Computed values

According to PET-OMat-S (machine-learned potential), orthorhombic FeCo7 [Fmmm] has a shear modulus (Hill average) of 89.56 GPa, a Young's modulus (Hill average) of 230.0 GPa, an energy relative to the Fm-3m structure of 3.45 meV/atom, a Poisson's ratio (Hill average) of 0.284, a longitudinal speed of sound in a polycrystal of 5.791 km/s and a transverse speed of sound in a polycrystal of 3.180 km/s.

According to MACE-MPA-0 (machine-learned potential), rhombohedral Al3SbO7 [R3m] (on the lattice of Al3PO7) has a shear modulus (Hill average) of 59.52 GPa, a Young's modulus (Hill average) of 159.8 GPa, an elastic constant C11 of 294.8 GPa, an elastic constant C12 of 181.8 GPa, an elastic constant C13 of 144.2 GPa and an elastic constant C33 of 150.9 GPa.

At the DFT (PBEsol) level, NbMnAl [P63/mmc] shows a shear modulus (Hill average) of 62.97 GPa, a Young's modulus (Hill average) of 165.8 GPa, an elastic constant C11 of 257.1 GPa, an elastic constant C12 of 122.4 GPa, an elastic constant C13 of 78.69 GPa and an elastic constant C33 of 282.7 GPa.

At the DFT (r2SCAN) level, rhombohedral K3TeO3F3 [R3] shows a shear modulus (Hill average) of 17.27 GPa, a Young's modulus (Hill average) of 44.99 GPa, an elastic constant C11 of 69.74 GPa, an elastic constant C12 of 34.70 GPa and an elastic constant C13 of 26.76 GPa.

At the MACE-MPA-0 (machine-learned potential) level, tetragonal MnPd7 [I4/mmm] shows a shear modulus (Hill average) of 52.61 GPa, a Young's modulus (Hill average) of 140.6 GPa, a highest zone-centre vibration of the computed cell of 210.3 cm⁻¹, a Poisson's ratio (Hill average) of 0.337, a longitudinal speed of sound in a polycrystal of 4.460 km/s and a transverse speed of sound in a polycrystal of 2.213 km/s.

According to PET-OMat-S (machine-learned potential), monoclinic Ag2Te2S [C2/m] has a shear modulus (Hill average) of 7.91 GPa, a Young's modulus (Hill average) of 22.29 GPa, a Poisson's ratio (Hill average) of 0.410, a longitudinal speed of sound in a polycrystal of 2.939 km/s, a transverse speed of sound in a polycrystal of 1.150 km/s and an elastic Debye temperature of 127.9 K.

At the MACE-MPA-0+D3(BJ) (machine-learned potential) level, Ga7AlTeSe7 [P3m1] shows a shear modulus (Hill average) of 20.37 GPa, a Young's modulus (Hill average) of 51.40 GPa, an elastic constant C11 of 81.15 GPa, an elastic constant C12 of 24.85 GPa, an elastic constant C13 of 17.16 GPa and an elastic constant C33 of 52.11 GPa.

According to EAM (force field), Mo7Pt [P4/mmm] has a shear modulus (Hill average) of 109.3 GPa, a Young's modulus (Hill average) of 286.4 GPa, an elastic constant C11 of 397.1 GPa, an elastic constant C12 of 188.6 GPa, an elastic constant C13 of 172.5 GPa and an elastic constant C33 of 404.3 GPa.